Computed values

r2SCAN meta-GGA predicts that the (11-20) surface of CuGeAsSe [R3m] (3.9 Å film) has an average nearest-neighbour interatomic distance of 2.337 Å, a geometric slab thickness excluding atomic radii of 2.590 Å and a shortest interatomic contact of 2.332 Å. r2SCAN meta-GGA predicts that a Pt5Ag4(110) slab [I4/mmm] (12.0 Å film) has an average nearest-neighbour interatomic distance of 2.753 Å, a geometric slab thickness excluding atomic radii of 10.26 Å and a shortest interatomic contact of 2.681 Å. r2SCAN meta-GGA predicts that a titanium arsenide(001) slab [P213] (5.0 Å film) has an average nearest-neighbour interatomic distance of 2.602 Å, a geometric slab thickness excluding atomic radii of 3.262 Å and a shortest interatomic contact of 2.602 Å. HSE06 hybrid DFT predicts that the (010) surface of Mg2CdSe3 [Cc] (12.7 Å film) has an average nearest-neighbour interatomic distance of 2.553 Å, a geometric slab thickness excluding atomic radii of 10.89 Å and a shortest interatomic contact of 2.499 Å. r2SCAN meta-GGA predicts that a ScZrZn2(110) slab [Fm-3m] (11.6 Å film) has an average nearest-neighbour interatomic distance of 2.829 Å, a geometric slab thickness excluding atomic radii of 9.612 Å and a shortest interatomic contact of 2.793 Å. r2SCAN meta-GGA gives the (100) surface of Ni3Al2 [Fdd2] (4.2 Å film) an average nearest-neighbour interatomic distance of 2.343 Å, a geometric slab thickness excluding atomic radii of 2.396 Å and a shortest interatomic contact of 2.325 Å. DFT (PBEsol) gives a (110) film of Ta3Nb4Rh (about 9 Å thick, with Zr for the outermost Nb) an average nearest-neighbour interatomic distance of 2.724 Å, an out-of-plane distance between the outermost atoms of 7.262 Å and a nearest-neighbour distance from a substitution site to the rest of the slab of 2.783 Å. r2SCAN meta-GGA predicts that an YAuAgIn(110) slab [F-43m] (7.3 Å film) has an average nearest-neighbour interatomic distance of 2.898 Å, a geometric slab thickness excluding atomic radii of 5.536 Å and a shortest interatomic contact of 2.872 Å. DFT (PBEsol) gives a (101) thin film of Fe6Co2N (about 8 Å thick (on the ordered crystal's own axes), with Cu for the outermost Co) an average nearest-neighbour interatomic distance of 2.007 Å, an out-of-plane distance between the outermost atoms of 6.872 Å and a nearest-neighbour distance from a substitution site to the rest of the slab of 2.533 Å. r2SCAN meta-GGA predicts that a TiTaMo2(110) slab [Cmcm] (10.3 Å film) has an average nearest-neighbour interatomic distance of 2.619 Å, a geometric slab thickness excluding atomic radii of 8.742 Å and a shortest interatomic contact of 2.506 Å. HSE06+D3 gives a 2D slab of MgCd2Cl6 [C2/m] (2 layers) an average nearest-neighbour interatomic distance of 2.568 Å, an out-of-plane distance between the outermost atoms of 8.956 Å and an average spacing between adjacent layers of 6.038 Å. r2SCAN meta-GGA predicts that the (001) surface of Pd2Au2Al [I4/mmm] (9.0 Å film) has an average nearest-neighbour interatomic distance of 2.679 Å, a geometric slab thickness excluding atomic radii of 6.945 Å and a shortest interatomic contact of 2.558 Å. DFT (PBEsol) predicts that a (001) thin film of TaMoB (about 8 Å thick (on the ordered crystal's own axes), with W for the outermost Mo) has an average nearest-neighbour interatomic distance of 2.203 Å, an out-of-plane distance between the outermost atoms of 6.161 Å and a nearest-neighbour distance from a substitution site to the rest of the slab of 2.527 Å. r2SCAN meta-GGA gives a Ru2IrSi3(110) slab [P4/mmm] (10.4 Å film) an average nearest-neighbour interatomic distance of 2.451 Å, a geometric slab thickness excluding atomic radii of 8.488 Å and a shortest interatomic contact of 2.367 Å. HSE06 hybrid DFT gives a Cd3Hg2Se5(11-20) slab [R3m] (6.5 Å film) an average nearest-neighbour interatomic distance of 2.607 Å, a geometric slab thickness excluding atomic radii of 4.709 Å and a shortest interatomic contact of 2.580 Å. DFT (PBEsol) gives a RhCo4(10-11) slab [R-3m] (8.8 Å film) an average nearest-neighbour interatomic distance of 2.392 Å, a geometric slab thickness excluding atomic radii of 7.878 Å and a shortest interatomic contact of 2.332 Å.